First-principles data

Formula, Space group, Theory, Result, lab value
tetragonal YCu4Al2, "I4/mmm, #139", PET-OMat-S (machine-learned potential), shear modulus (Hill average) 55.27 GPa; Young's modulus (Hill average) 141.2 GPa; elastic constant C11 193.4 GPa; elastic constant C12 75.85 GPa; elastic constant C13 48.13 GPa; elastic constant C33 222.1 GPa, -
MnFeHfSi2, I-4m2, SevenNet-l3i5 (machine-learned potential), shear modulus (Hill average) 55.40 GPa; Young's modulus (Hill average) 148.8 GPa; elastic constant C11 217.7 GPa; elastic constant C12 163.4 GPa; elastic constant C13 115.7 GPa; elastic constant C33 208.9 GPa, -
FeSeS, P213, PBEsol, shear modulus (Hill average) 130.0 GPa; Young's modulus (Hill average) 307.9 GPa; elastic constant C11 393.5 GPa; elastic constant C12 46.84 GPa; elastic constant C44 107.1 GPa; Poisson's ratio (Hill average) 0.184, -
monoclinic Rb4K4Ag4AsP3, "Cm, #8", PET-OMAD-S+D3(BJ) (machine-learned potential), shear modulus (Hill average) 15.03 GPa; Young's modulus (Hill average) 38.19 GPa; highest zone-centre vibration of the computed cell 310.9 cm⁻¹; energy of mixing from RbKAgP and RbKAgAs in the P21/m structure 0.904 meV/atom; Poisson's ratio (Hill average) 0.270; longitudinal speed of sound in a polycrystal 3.362 km/s, -
orthorhombic TiAl3Cu12, "Fmm2, #42", PET-MAD-S 1.6 (machine-learned potential), shear modulus (Hill average) 62.11 GPa; Young's modulus (Hill average) 162.1 GPa; highest zone-centre vibration of the computed cell 311.1 cm⁻¹; energy of mixing from TiCu3 and AlCu3 in the Pmmn structure 27.51 meV/atom; Poisson's ratio (Hill average) 0.305; longitudinal speed of sound in a polycrystal 5.400 km/s, -
monoclinic Ga5AlP2As4, "Cm, #8", PET-OMat-S (machine-learned potential), shear modulus (Hill average) 41.87 GPa; Young's modulus (Hill average) 103.4 GPa; highest zone-centre vibration of the computed cell 364.4 cm⁻¹; Poisson's ratio (Hill average) 0.235; Vickers hardness (empirical estimate) 6.322 GPa; longitudinal speed of sound in a polycrystal 5.189 km/s, -
PbCd3S4, Cm, PBEsol, shear modulus (Hill average) 12.39 GPa; Young's modulus (Hill average) 33.51 GPa; Poisson's ratio (Hill average) 0.352; longitudinal speed of sound in a polycrystal 3.128 km/s; transverse speed of sound in a polycrystal 1.494 km/s; elastic Debye temperature 170.7 K, -
TaNb3Cr4B8, Cm, MACE-MPA-0 (machine-learned potential), shear modulus (Hill average) 168.7 GPa; Young's modulus (Hill average) 421.7 GPa; highest zone-centre vibration of the computed cell 738.5 cm⁻¹; energy of mixing from NbCrB2 and TaCrB2 in the Amm2 structure -1.079 meV/atom; Poisson's ratio (Hill average) 0.250; longitudinal speed of sound in a polycrystal 8.056 km/s, -
tetragonal W3Si4, "I4/mmm, #139", PET-MAD-S 1.6 (machine-learned potential), shear modulus (Hill average) 161.5 GPa; Young's modulus (Hill average) 388.4 GPa; elastic constant C11 362.2 GPa; elastic constant C12 134.4 GPa; elastic constant C13 144.5 GPa; elastic constant C33 389.0 GPa, -
monoclinic MgCd2ZnO4, "C2/m, #12", PBEsol, shear modulus (Hill average) 61.03 GPa; Young's modulus (Hill average) 161.9 GPa; Poisson's ratio (Hill average) 0.327; longitudinal speed of sound in a polycrystal 5.811 km/s; transverse speed of sound in a polycrystal 2.949 km/s, -
monoclinic ZrCl2Br2, "P2/c, #13", rev-vdW-DF2, shear modulus (Hill average) 4.99 GPa; Young's modulus (Hill average) 13.18 GPa; Poisson's ratio (Hill average) 0.321, -
monoclinic HgGa2Se2, "C2/m, #12", PET-MAD-S 1.6 (machine-learned potential), shear modulus (Hill average) 12.03 GPa; Young's modulus (Hill average) 30.35 GPa; Poisson's ratio (Hill average) 0.261; longitudinal speed of sound in a polycrystal 2.477 km/s; transverse speed of sound in a polycrystal 1.408 km/s; elastic Debye temperature 154.9 K, -
hexagonal Y3Rh2AuIn3, "P-62m, #189", PET-MAD-S 1.6 (machine-learned potential), shear modulus (Hill average) 32.56 GPa; Young's modulus (Hill average) 87.48 GPa; elastic constant C11 135.8 GPa; elastic constant C12 70.84 GPa; elastic constant C13 82.89 GPa; elastic constant C33 100.2 GPa, -
monoclinic MgRuO4, "P2_1/c, #14", SevenNet-l3i5 (machine-learned potential), shear modulus (Hill average) 59.70 GPa; Young's modulus (Hill average) 158.6 GPa; Poisson's ratio (Hill average) 0.328; longitudinal speed of sound in a polycrystal 7.016 km/s; transverse speed of sound in a polycrystal 3.546 km/s; elastic Debye temperature 531.6 K, -
cubic KTaO3, "Pm-3m, #221", PBEsol, shear modulus (Hill average) 128.4 GPa; Young's modulus (Hill average) 318.0 GPa; elastic constant C11 455.6 GPa; elastic constant C12 75.89 GPa; elastic constant C44 98.37 GPa; Poisson's ratio (Hill average) 0.238, "shear modulus = 124 GPa, Young's modulus = 316 GPa, C11 = 431 GPa (cubic, single crystal, 298 K), C12 = 103 GPa (cubic, single crystal, 298 K), C44 = 107.1 GPa, Poisson's ratio = 0.27"
tetragonal Sc4Pd4SnPb, "P4/m, #83", SevenNet-0 (machine-learned potential), shear modulus (Hill average) 22.06 GPa; Young's modulus (Hill average) 61.65 GPa; highest zone-centre vibration of the computed cell 205.0 cm⁻¹; energy of mixing from Sc2Pd2Sn and Sc2Pd2Pb in the P4/mbm structure -0.934 meV/atom; Poisson's ratio (Hill average) 0.398; longitudinal speed of sound in a polycrystal 4.071 km/s, -